Computed values

DFT (r2SCAN) run on NaCu3O2 (Ibam) finished: r2SCAN gap without SOC = 1.17 eV